{"formula": "In₂O (indium oxide)", "case": "2D slab, 2L, θ = 0°, In aligned over a deeper In atom", "xc": "r²SCAN+D3(BJ)", "vacuum work function [eV]": 4.3}
{"formula": "Ni₃GaTe₂ (nickel gallium telluride)", "case": "2D slab, 2L, θ = 180°, Te atop Te", "xc": "DFT (LDA)", "vacuum work function [eV]": 4.5}
{"formula": "InSb2Te4", "case": "sheet, two layers, parallel, Te over Sb", "xc": "optPBE-vdW", "vacuum work function [eV]": 4.9}
{"formula": "AsNi₂Se₂", "case": "2D slab, 2L, θ = 180°, Se atop Se", "xc": "DFT (LDA)", "vacuum work function [eV]": 5.4}